HfSiAs in #129 by DFT (r2SCAN) -> volume 17.7 Å³ per atom
HoK2Cl5 in #62 by r2SCAN+rVV10 (remark: 4f moments left out) -> net magnetic moment 0.00 μB per atom
Rb3IrF6 in P21/c by DFT (r2SCAN) -> volume 19.0 Å³ per atom
Mg4BaSi3 in #123, (102) surface plane by PET-MAD (on structures that it relaxed, not DFT) -> barrier to splitting gaseous H2 by a learned potential, which relaxed the structures 0.42 eV
CsAlS2 in I-42d by r2SCAN+rVV10 -> net magnetic moment 0.00 μB per atom
PdZr in #129, H in an interstitial position (H(i)) by DFT (r2SCAN) -> binding energy of one added H atom 1.03 eV, volume that one added H atom takes up 2.2 Å³, change of the cell's net moment with one H atom added 0.00 μB
Al4RhGdSi2 in #123 by DFT (r2SCAN) -> density 5.02 g/cm³, energy above competing phases 2 meV/atom, cohesive energy 4.74 eV/atom, states at Fermi level 0.26 per eV per atom
kyanite-type Al2GeO5 in P-1 by DFT (r2SCAN) -> volume 9.7 Å³ per atom